Computed values

AgFeSe2 [Pmc21]
functional: r2SCAN
E_form: -0.31 eV atom⁻¹

MnI2 [Pnma]
functional: r2SCAN+U+rVV10
E_form: -0.82 eV atom⁻¹
experiment: MnI2 (P-3m1): formation enthalpy = -59.3 kcal/mol, or -0.857 eV/atom (298 K)

Ca2LuTaO6 [P21/c]
functional: PBE
E_form: -3.18 eV atom⁻¹

LaAcF6 [Pmmn]
functional: r2SCAN+rVV10
E_form: -4.57 eV atom⁻¹

Pr2Y4O9 [Cm]
functional: r2SCAN
E_form: -3.75 eV atom⁻¹

Cs2Al2As2O7 [Imm2]
functional: r2SCAN+rVV10
E_form: -2.35 eV atom⁻¹

Sc4Os7As6 [Im-3m]
functional: r2SCAN
E_form: -0.61 eV atom⁻¹

RbMnBrCl3 [R3]
functional: r2SCAN
E_form: -1.58 eV atom⁻¹

Pt2Sn3 [P63/mmc]
functional: r2SCAN
E_form: -0.51 eV atom⁻¹

CrWMoO6 [P312]
functional: r2SCAN
E_form: -2.19 eV atom⁻¹

NiAs-type CrTe
functional: PBE
E_form: -0.01 eV atom⁻¹

PdSi2S5 [Amm2]
functional: optB86b-vdW
E_form: -0.56 eV atom⁻¹

Al2Si3O8F2 [P1]
functional: r2SCAN
E_form: -3.23 eV atom⁻¹

CaHf2SnO6 [Pmn21]
functional: PBE
E_form: -2.89 eV atom⁻¹

SrZr2SnS6 [Pmn21]
functional: r2SCAN
E_form: -1.65 eV atom⁻¹

Cs2MgAg2P2 [C2/m]
functional: HSE06
E_form: -0.37 eV atom⁻¹

As3PTeS4 [P-1]
functional: r2SCAN+D4
E_form: -0.09 eV atom⁻¹

CsCrCl3 [Pm-3m]
functional: r2SCAN+rVV10
E_form: -1.89 eV atom⁻¹

Ta2Os3Ir3 [P63/mmc]
functional: r2SCAN
E_form: -0.44 eV atom⁻¹

ScCrF5 [Pmma]
functional: r2SCAN+U+rVV10
E_form: -3.56 eV atom⁻¹

Li4PdSe2S [C2/m]
functional: optB86b-vdW
E_form: -1.01 eV atom⁻¹

Li2IrIn [F-43m]
functional: r2SCAN
E_form: -0.32 eV atom⁻¹

K2MgS2 [Ibam]
functional: r2SCAN
E_form: -1.52 eV atom⁻¹

BiIrSe [P213]
functional: PBE
E_form: -0.23 eV atom⁻¹

Ge3O4F4 [Cm]
functional: r2SCAN+rVV10
E_form: -2.17 eV atom⁻¹

RbCdSb [P63/mmc]
functional: r2SCAN+rVV10
E_form: -0.49 eV atom⁻¹

CsRb(SCN)2 [Pmm2]
functional: PBEsol
E_form: -0.40 eV atom⁻¹

Ta4BeB7 [Cmm2]
functional: r2SCAN
E_form: -0.71 eV atom⁻¹

Sr2SbBr [R-3m]
functional: r2SCAN
E_form: -1.71 eV atom⁻¹

SrHgO2 [R-3m]
functional: r2SCANh
E_form: -1.84 eV atom⁻¹

MoNBr2 [Ama2]
functional: r2SCAN+rVV10
E_form: -0.47 eV atom⁻¹

ZrZnAl2 [P4/mmm]
functional: r2SCAN
E_form: -0.52 eV atom⁻¹